We ran RPBE on rescaled r²SCAN geometries on a free-standing 1.02 nm thick (100) film of RuSi in Pm-3m (7 atomic layers, both faces Si-terminated, 300 K, current along [011]) (remark: not checked against measurements; functionals differ widely on its moments) and found that its ballistic conductance per width (Fermi level shifted by -0.2 eV) is 9.12 G₀/nm, its ballistic conductance per width (Fermi level shifted by -0.1 eV) is 10.3 G₀/nm, its ballistic conductance per width (Fermi level shifted by +0.1 eV) is 10.8 G₀/nm and its ballistic conductance per width (Fermi level shifted by +0.2 eV) is 10.1 G₀/nm. We ran r²SCAN+rVV10//rev-vdW-DF2 on the reaction cyclo[CH(SiI)CHCHCHCH]* → (Cp)* + SiI* on Si-terminated CoSi2(111) (remark: the same calculation in rev-vdW-DF2 missed its lab check) and found that its activation barrier from the adsorbed reactant is 0.64 eV.